First-principles data

formula  space group  system  method  remark  result
In₄N₄SZn  #160  -  PET-OMat-S (machine-learned potential)  without LO-TO splitting  top zone-centre optical mode 561 1/cm
AlHfNb₂  #123  -  MS0  -  N(E) within ~0.2 eV of EF 0.947 states/eV per atom; average Fermi velocity 3.076 10⁵ m/s
As₅BGa₂In₂  #119  +3% uniaxial strain along [110]  r2SCAN  doubtful: the gap is so narrow that the bands may be crossed or inverted  theoretical bandgap 0.02 eV
Br₂FrK  #166  -  r2SCAN  -  V/N 43.4 Å³ per atom
ScInCdSe3  Cmcm  -  PBEsol  -  theoretical minimum direct band gap 1.415 eV
AlBa₂Mg₃  #166  -  PBEsol  -  formation energy from the elements -0.12 eV atom⁻¹
ZnTlAlSe3Te  P1  -  PET-MAD-S 1.6 (machine-learned potential)  -  V/N 27.8 Å³ per atom
Ga₂In₃P₂Sb₃  #160  +1% uniaxial strain along [0001]  r2SCAN  -  strain energy Es 0.887 meV per atom; uniaxial normal stress (compression negative) 0.979 GPa
HfP₂Si₂Ta  #99  -  PBEsol  -  theoretical bandgap 0.00 eV
AsGaInP  #160  -1.5% biaxial strain in the (0001) plane  rev-vdW-DF2  -  theoretical bandgap 0.00 eV
C₄HfSiZr₂  #156  -  PBEsol  -  formation energy from the elements -0.09 eV atom⁻¹
Cd₅SSe₅Zn  #146  -1% biaxial strain in the (0001) plane  HSE06  -  wavenumber of the lowest-lying optical phonon at the Brillouin zone centre (negative if imaginary) 38.91 1/cm
NbRhZn  I4mm  -  PET-OMat-S (machine-learned potential)  -  elastic constant C11 148.2 GPa; elastic constant C12 186.8 GPa; elastic constant C13 158.0 GPa; elastic constant C33 201.5 GPa; elastic constant C44 80.50 GPa
Ni₂O₄Pb  #227  -  HSE12  doubtful  theoretical bandgap 1.44 eV
Cd₄S₂SeTe  #6  -  HSE06  -  ρ_calc 5.223 g/cm³; mean nearest-neighbour distance 2.600 Å; lattice parameter a 7.056 Å; b-axis length 4.331 Å; lattice constant c 7.493 Å; lattice angle β of the conventional cell 90.10 deg
Au₄Ba₂InMgZn₄  #12  -  PET-OMat-S (machine-learned potential)  -  formation energy from the elements -0.48 eV atom⁻¹